Calculated properties

With r2SCAN+rVV10, we obtain for 15R-zinc sulfide (R3m) a magnetic moment per atom of 0.00 μB/atom.
With r2SCAN, we obtain for Ba3ZnAl4 (P6_3mc) a magnetic moment per atom of 0.00 μB/atom.